*CH3N(C)CH2C(CH2)O → *CH3N(C)CH2C(CH)O + *H over Ni(111) by RPBE//rev-vdW-DF2 (remark: not checked against measurements) -> reaction energy relative to isolated adsorbed species, without coadsorbate interactions 0.12 eV
α-PbO2-type TiO2 with 1 Zn and 1 W both substituting for Ti per 8 formula units, lowest arrangement found, stress-free by DFT (LDA) (remark: the same calculation in r2SCAN+rVV10 missed its lab check; these methods wrongly put other TiO2 phases below rutile; the α-PbO2-type cell's phonons weren't tested) -> energy relative to rutile -30.4 meV per formula unit
amorphous In-Zn oxide (In:Zn = 1:2), Zn atom (bonded to 4 O at 1.96 to 2.03 Å), defect-free, quenched sample 2 by r2SCAN with semicore states (remark: such values missed their lab check; a learned potential made the glass) -> ⁶⁷Zn quadrupole coupling constant (C_Q) -11.6 MHz
Sc/Nb co-substituted Pca2₁ ZrO2 (Sc on 6.25% of cation sites, Nb on 6.25% of cation sites), stress-free, one quasi-random Zr28Sc2Nb2O64 cell, uniform polarization reversal with oxygen crossing the cation planes, through Pbcm by r2SCAN+rVV10 (remark: not checked against measurements) -> polarisation switching barrier 122.4 meV per formula unit, total energy change on polarization reversal with the dopant configuration frozen 0.8 meV per formula unit, spontaneous polarization P_s (half the switched charge along c) 66.8 μC/cm2